{"formula": "tetragonal SrPbZrTiO6", "sg": "P4mm, #99", "xc": "MACE-MPA-0 (machine-learned potential)", "cell volume per atom [Å^3/atom]": 13.9}
{"formula": "NiWO4", "sg": "P2/c", "xc": "PBE", "calculated band gap [eV]": 0.63, "experiment": "band gap 2.97 eV (wolframite)"}
{"formula": "cadmium telluride (CdTe)", "xc": "GW (G0W0 from PBE)", "calculated band gap [eV]": 1.43, "experiment": "band gap 1.5 eV (bulk)"}
{"formula": "tetragonal LiBiSe2", "sg": "P4mm, #99", "xc": "PBE+D3", "remark": "doubtful", "conduction-band effective mass [mₑ]": 0.13}